Simulation summary

HSE06-D3(BJ)//r²SCAN+rVV10 gives the etch step H2O2(g) → H2O (near the surface, with no covalent bond to it) + O (on a further Si), with the surface's Si-Si parted, and Si-H formed (the first reaction of H2O2 near the Si-Si back bond of (*Si)3Si(OH)) on Si(111), with one H on each top Si atom (1.15 nm² cell) (remark: not checked against measurements) an adsorption energy before reaction (negative if bound) of -0.41 eV and a reaction energy (from the separated reactants to the product) of -3.06 eV.
PBEsol on r²SCAN geometries predicts that the recoil ejection of Cl from the surface of AlN(0001), with NH2 on three in four of the top Al atoms and NH3 on the rest, then modified (NH2 replaced by Cl: 1.0 per nm²) (kick along the outward normal to the Cl atom, which has 1 Cl-Al bond to the surface and lies 0.22 Å below the highest atom, 1.00 nm² cell at 0 K) (remark: not checked against measurements) has a frozen-atom removal energy (to take neutral Cl far away with every atom frozen) of 5.50 eV.
HSE06 gives technetium incorporated on the magnesium sublattice in MgO (charge +1, spin 1, about D4h symmetry) a net spin on all the Mg atoms of 0.01 electrons, a net spin on all the O atoms of 0.35 electrons and a net spin on all the Tc atoms of 1.64 electrons.
r²SCAN ΔSCF on r²SCAN+rVV10 geometries predicts that an O atom (bonded to C and Sn, and to 2 Cu of the surface) of intact adsorbed Sn(OMe)4 on bare Cu(111) surface (coverage 1.14 per nm²) (remark: not checked against measurements; partly dissociated, with a bond stretched by over 18%) has a core-level O 1s binding-energy shift (relative to O bonded to C and Sn in gaseous Sn(OMe)4, after adding the adsorbate-free surface's work function) of -1.94 eV, an initial-state part of the O 1s shift (relative to O bonded to C and Sn in gaseous Sn(OMe)4, after adding the adsorbate-free surface's work function) of 0.85 eV and a final-state (screening) part of the O 1s shift (relative to O bonded to C and Sn in gaseous Sn(OMe)4, after adding the adsorbate-free surface's work function) of -2.79 eV.
r²SCAN+rVV10 predicts that an O dangling bond (backed by two Hf) with added H near the interface of amorphous HfO2 on monolayer MoS2 (1.2 Å into the amorphous HfO2 from interface 1) (remark: one site in one model; a lower structure may be missing; not checked against measurements) has a passivation reaction energy (negative if exothermic) exchanging atoms with H2 molecules (Fermi level at mid-gap of monolayer MoS2) of -1.93 eV.
r²SCAN with a full core hole gives an O atom (neighbours Ga at 1.91 Å (which has 4 O), In at 2.12 Å (5 O), In at 2.21 Å (5 O), In at 2.31 Å (6 O); 2.32 Å from the defect) at an O vacancy (charge 0; the missing O was bonded to 4 In; nearest metals In at 1.7 Å, In at 1.9 Å, In at 2.3 Å, In at 2.4 Å and Ga at 3.5 Å) in amorphous In-Ga oxide (In:Ga = 2:1) (1 eV broadening, energy scale calibrated to ZnO's measured peak) (remark: such values missed their lab check; a learned potential made the glass; it may ionize in a larger cell) an onset of the O K-edge absorption (where the cross-section reaches 0.25 Mb) of 531.58 eV, a centroid of the O K-edge absorption (over 528 to 548 eV) of 538.58 eV, a peak energy of the O K-edge absorption (1st of 2 peaks) of 534.5 eV and a peak energy of the O K-edge absorption (2nd of 2 peaks) of 539.7 eV.
harmonic transition-state theory on r²SCAN+rVV10//rev-vdW-DF2 predicts that the ring-opening step cyclo[CCCHCHCHCH]* -> CCHCHCHCHC* on the Pt(111) surface (remark: the same calculation in rev-vdW-DF2 missed its lab check on barriers) has a log10 of the forward rate constant in s⁻¹ (200 °C) of -0.2, a log10 of the forward rate constant in s⁻¹ (300 °C) of 2.2, a log10 of the forward rate constant in s⁻¹ (400 °C) of 3.8 and a log10 of the backward rate constant in s⁻¹ (300 °C) of 0.1.
DD-PBE0 gives substitutional F on the O site in amorphous In-Ga-O (In:Ga = 1:1) (at an O site originally bonded to Ga at 1.90 Å, Ga at 1.92 Å, In at 2.24 Å, Fermi level at the conduction band minimum, against ½F2 and ½O2) (remark: a learned potential made the glass; not checked against measurements; one site in one model; may include the glass's own relaxation) a formation energy (charge +1) of -0.56 eV.
PBEsol (partly with r²SCAN force constants) + T-matrix and Boltzmann transport gives Ti on Al's site in AlSb in F-43m (charge -1, 2 unpaired electrons, no free-carrier scattering, 1e20 defects/cm³) (remark: the same calculation in r2SCAN missed its lab check on dopants that give free carriers; the defect's scattering is probably a little low; leaves out scattering by the defect's spin or reorientation) a mean phonon-defect scattering rate (0.5 THz) of 0.15 ns⁻¹, a mean phonon-defect scattering rate (1 THz) of 4.9 ns⁻¹, a mean phonon-defect scattering rate (1.5 THz) of 110 ns⁻¹, a mean phonon-defect scattering rate (2 THz) of 58 ns⁻¹ and a mean phonon-defect scattering rate (3 THz) of 12 ns⁻¹.
r²SCAN+rVV10//rev-vdW-DF2 gives adsorbed AlCl3 on the aluminum-terminated (110) surface of Al3Ti already bearing 3.6 CH3CH(CH3)O per square nanometer (1.4 nm² cell) (remark: the same calculation in rev-vdW-DF2 missed its lab check on clean surfaces; the layer rearranges into a higher form than its reference, and a lower one may exist; an adsorbed state may be short-lived) an adsorption energy (negative if bound) of -2.15 eV and a change in adsorption energy from the clean surface (positive if weaker) of 0.00 eV.
rev-vdW-DF2 gives O at a subsurface interstitial site of Si-terminated TaSi2(10-12) (the most weakly bound atom of an adsorbed layer of 9.8 O atoms/nm² (10 per cell), with the others left on the surface, most stable site 2.15 to 4.3 Å deep) (remark: this method missed its lab check on pure metals; reference state: metastable, as a structure with one of the layer's atoms under the surface lies lower) an energy relative to O on the surface of 2.88 eV.
rev-vdW-DF2 predicts that *CH3CHCHC → *CH2CHCHC + *H over Ir(100) has a C-H distance in the transition state (breaking bond) of 1.49 Å, a magnitude of the transition state's imaginary frequency (rigid slab) of 846 cm-1, a net Bader charge on the adsorbate in the transition state of -0.38 e and a zero-point correction to the forward barrier of -0.17 eV.
HSE06-D3//r²SCAN+rVV10 gives CoCp(CO)2 adsorbed on bare β-Ga2O3(010) (coverage 0.73 per nm², intact) (remark: not checked against measurements; the surface is metastable, as it has a lower form; a bond of the surface opens) an adsorption energy (negative if bound) of -2.69 eV.
PBE0-D3(BJ)//ωB97X-D3(BJ) gives the gas-phase reaction Hf(CH3O)(NH2)3 + NH3 → Hf(NH2)4 + CH3OH (remark: the same calculation in ωB97M-V missed its lab check on activation energies; the saddle lies below the separated products) an activation enthalpy at 298 K (from separated reactants, singlet path) of 31.7 kJ/mol.
RPBE on r²SCAN+rVV10 geometries predicts that a shorted capacitor of polar (Pca21) Hf0.5Zr0.5O2 (001) between Mo(110) electrodes (8 cation planes thick, ordered alloy, bcc Mo strained to fit the film, abrupt single-domain model, polarization counted from cubic fluorite, with Mo in place of all the outermost cations and 1 O added for each outermost cation at its top interface, polarized away from the top interface) (remark: not checked against measurements; sensitive to spin; the film became distorted at an interface) has an out-of-plane electric field in the film (negative if it opposes the polarization) of -6.6 MV/cm.
optB86b-vdW on r²SCAN geometries predicts that cadmium incorporated on the aluminum sublattice in AlRh in Pm-3m, No. 221 (rich limits set by the pure elements or spontaneous vacancies, ignoring other compounds) (remark: not checked against measurements) has a solution energy (Rh-rich, Cd from bulk Cd) of -0.07 eV and a solution energy (Al-rich, Cd from bulk Cd) of 1.66 eV.
HSE06 on r²SCAN+rVV10 geometries gives a (110) superlattice of rock-salt MgO and ZnO (3 and 1 cation planes in turn, stress-free) (remark: not checked against measurements) an energy relative to 0.75 rock-salt MgO + 0.25 wurtzite ZnO of 61.9 meV per formula unit.
PBEsol at r²SCAN's lattice predicts that N on O's site next to N on O's site in θ-Al2O3 in C2/m (charge +2, at a 3-fold site of O, Ci symmetry) has a bond length N-N (at the defect) of 1.268 Å.
HSE06 predicts that C on Si's site next to F on C's site in 4H-SiC in P63mc (on the hexagonal site of Si and the quasi-cubic site of C, net spin 1 μB at charge 0 and 0 μB at charge -1) has a mass-weighted displacement ΔQ between the charge states (0/-1) of 1.11 amu^½ Å and a largest displacement of an atom between the charge states (0/-1) of 0.22 Å.
r²SCAN ΔSCF predicts that an In atom (with a share of the trapped electrons; neighbours O at 2.08, 2.12 and 2.17 Å; nearest metal Ga at 2.51 Å; 5.37 Å from the defect) at an O vacancy holding one H (charge -1; as H on metal; the missing O was bonded to 3 Ga; nearest metals Ga at 1.6 Å, Ga at 2.1 Å, Ga at 2.9 Å, In at 3.1 Å and In at 3.4 Å) in amorphous In-Ga-O with In:Ga = 1:2 (remark: not checked against measurements; a learned potential made the glass; metals trap two of the electrons, and in HSE06 such forms are almost never as stable as charge +1; includes a lasting rearrangement of the glass; without the cell's charged background, about 0.2 eV higher per unit of positive charge) has a core-level In 3d binding-energy shift (relative to its element's mean in the defect-free film) of -0.11 eV.
HISS + one-dimensional multiphonon theory with HSE06 coupling gives rhodium incorporated on the titanium sublattice in rutile TiO2 (net spin 2 μB at charge +1 and 1 μB at charge 0, in a metastable form at charge +1 and 0) (remark: depends on the cell's size; the host also self-traps holes; other routes probably dominate; such values missed their lab check badly, and real capture can be far faster) a direct multiphonon capture cross-section at 300 K (hole capture at charge 0) of 5.2e-17 cm².
harmonic transition-state theory on rev-vdW-DF2 gives the reaction Cu(CH3N(CH3)CH2C(CH3)O)(dmap)* → Cu(dmap)* + CH3N(CH3)CH2C(CH3)O* on Al/Cu-terminated θ-CuAl2(101) (dmap: 1-dimethylamino-2-propoxide) (remark: this method missed its lab check on barriers; a bond is so stretched that an adsorbate may be little more than its pieces) a log10 of the forward rate constant in s⁻¹ (200 °C) of 9.3, a log10 of the forward rate constant in s⁻¹ (300 °C) of 9.9 and a log10 of the forward rate constant in s⁻¹ (400 °C) of 10.3.
r2SCAN gives Ti in place of Si at the coincidence phase boundary where Si-terminated CoSi2(111) meets Si-terminated 3C-SiC(111) (most stable site, one solute atom per 1.10 nm², matched at 9:13 surface cells, rotated by 13.9°, SiC strained by 1.5% and 1.5%) (remark: an idealized interface, with no sites tried inside the SiC) a shortest Ti-Co distance from the solute of 2.38 Å, a shortest Ti-Si distance from the solute of 2.60 Å, a Bader charge of the Ti solute of 1.42 e and a Voronoi volume of the Ti solute of 13.9 Å³.
optB86b-vdW on r²SCAN geometries predicts that zinc incorporated on the osmium sublattice in AlOs in Pm-3m, No. 221 (remark: not checked against measurements) has a solution energy (against bulk Zn and bulk Os) of 0.37 eV.
RPBE//rev-vdW-DF2 gives HCHO adsorbed on Ru(0001) precovered with 1.3 hfac per nm² (1.59 nm² cell, hfac: hexafluoroacetylacetonate) (remark: the same calculation in rev-vdW-DF2 missed its lab check on clean surfaces) an adsorption energy (negative if bound) of -0.58 eV.
rev-vdW-DF2 predicts that an ordered monolayer of the amine C12H27N (R-NH2 → RNH2*, R = dodecyl) on bare Pd(111) (4.36 molecules per nm², 2 per cell) (remark: this kind of calculation missed its lab check; r2SCAN+rVV10's magnetism here may be an artefact; such changes were mostly too negative) has a change in work function on coating of -2.99 eV.
r²SCAN+rVV10 predicts that MoO2Cl2/m-ZrO2(-111), hydroxylated (terminal OH: 2.3 nm⁻², bridging OH: 2.3 nm⁻², H2O: 2.3 nm⁻²) (coverage 0.75 per nm², intact) (remark: a bond of the surface opens) has a net Bader charge on the adsorbate of -0.29 e and a vacuum level shift on adsorption of 0.57 eV.
r2SCAN predicts that an In atom (with a share of the trapped electrons; neighbours O at 2.05, 2.23, 2.28, 2.41 and 2.53 Å; nearest metal In at 2.75 Å; 2.81 Å from the defect) at an O vacancy holding one H (charge -1; as H on metal; the missing O was bonded to 4 In; nearest metals In at 2.0 Å, In at 2.4 Å, Zn at 2.6 Å, In at 2.8 Å and In at 2.8 Å) in amorphous mixed oxide of indium, gallium and zinc in the atomic proportions 10:1:1 (remark: a learned potential made the glass; it may ionize in a larger cell; metals trap two of the electrons, and in HSE06 such forms are almost never as stable as charge +1; includes a lasting rearrangement of the glass) has a gain of s electrons in the atom's sphere (relative to the same atom without the defect) of 0.13.
LC-ωPBE-D3(BJ)/SMD//B3LYP-D4 with no outer waters gives the aqueous half-reaction [GeCl(OH)3] + 2 H⁺ + 2 e⁻ ⇌ [GeCl(OH)(H2O)2] (remark: the same calculation in ωB97M-V/SMD missed its lab check; the method's mean absolute error on like measurements is 0.44 V) a standard reduction potential vs SHE of -0.40 V.
r²SCAN+rVV10 on rev-vdW-DF2 geometries predicts that an ordered monolayer of the thiol C6H6S (R-SH → RS* + ½ H2, R = phenyl) on uncoated RuAl(110) substrate (remark: not checked against measurements; r2SCAN+rVV10's magnetism here may be an artefact; a small difference, which magnifies errors; at one density or more, a ring has leant over, and binds through its carbons) has a reaction energy per added molecule (on going from 3.19 to 3.99 per nm², negative if favourable) of -1.8 eV.
DD-PBE0 on HSE06 geometries gives interstitial Zn in diamond-cubic Ge in Fd-3m (at the measured lattice, charge +1, spin 1/2, about Td symmetry, nucleus: Ge with 4 Ge at 2.44 to 2.45 Å, 4.71 Å from the atom with the most spin, mean of 12 alike) (remark: probably depends on the cell's size) a net spin on the atom (in its Voronoi cell) of 0.008 electrons.
r2SCAN predicts that an O atom (bonded to 1 In, 1 Ga and 1 Zn; 2.84 Å from the defect) at an O vacancy holding one H (charge +1; as H on metal; the missing O was bonded to 3 Ga and 1 Zn; nearest metals Ga at 1.8 Å, Ga at 2.0 Å, Ga at 2.4 Å, Zn at 2.6 Å and Ga at 3.6 Å) in amorphous mixed oxide of indium, gallium and zinc in the atomic proportions 1:4:1 (remark: such values missed their lab check; a learned potential made the glass) has a quadrupole coupling C_Q of ¹⁷O of 5.20 MHz and a field-gradient asymmetry η of 0.60.